bare TiN(100), reaction RuCp2 → C10H9Ru* + H* (by C-H scission, on the surface's metal atoms; RuCp2 = bis(cyclopentadienyl)ruthenium) at a full inhibitor layer of 3-hexyne (bound by hexyne → C6H9* + ½ H2; 2.8 per nm²), 1.78 nm² cell, gas at 10 Pa / transition-state theory on r2SCAN+rVV10 (remark: not checked against measurements; a higher saddle may lie on the way; an unconfirmed saddle; assumes that the H is carried off; its electronic state is in doubt; with estimated vibrations) / log10 of the net rate per site in s⁻¹, ignoring competing reactions (150 °C): -25.2 / log10 of the net rate per site in s⁻¹, ignoring competing reactions (250 °C): -20.3 / log10 of the net rate per site in s⁻¹, ignoring competing reactions (350 °C): -17.0
bare Ru(0001), reaction [C4H9S]* + Hf(NO3)4 → NO3* + [C4H9S]Hf(NO3)3 at a full inhibitor layer of butanethiol (bound by BuSH → C4H9S* + ½ H2; 5.7 per nm²), less one molecule per cell,, 1.57 nm² cell, gas at 10 Pa / transition-state theory on optB88-vdW//r2SCAN+rVV10 (remark: not checked against measurements; from a constrained structure, not a true saddle; the adsorbed precursor is ionized, so this holds only at about one per cell; the top may be a constrained point on the way into the layer; with estimated vibrations) / log10 of the net rate per site in s⁻¹, ignoring competing reactions (150 °C): -17.3 / log10 of the net rate per site in s⁻¹, ignoring competing reactions (250 °C): -12.4 / log10 of the net rate per site in s⁻¹, ignoring competing reactions (350 °C): -9.6